Calculated properties

Yb(IO₃)₃ (space group #14) was studied in DFT (r2SCAN), where its E_form equals -1.0 eV per atom. When Yb(IO3)3 (phase not stated) is measured, the formation enthalpy is -322 kcal/mol (298.15 K).
BiCu₆Se₆ (space group #62) was studied in DFT (r2SCAN), where its E_form equals -0.2 eV per atom.
CaLa₆Co₃ (space group #11) was studied in DFT (r2SCAN), where its E_form equals 0.1 eV per atom.
Mg3Te4O11 (space group P-1) was studied in DFT (r2SCAN), where its E_form equals -1.7 eV per atom.
Zr2TiNiPd3As4 (space group Pm) was studied in DFT (r2SCAN), where its E_form equals -0.8 eV per atom.
Within DFT (r2SCAN), Co₇Zn (space group #225) is found to have an E_form of 0.1 eV per atom.
KCuAm2Se4 (space group Cmcm) was studied in r2SCAN+rVV10, where its E_form equals -1.5 eV per atom.
Sr2Ag6Zn (space group P-3m1) was studied in DFT (r2SCAN), where its E_form equals -0.2 eV per atom.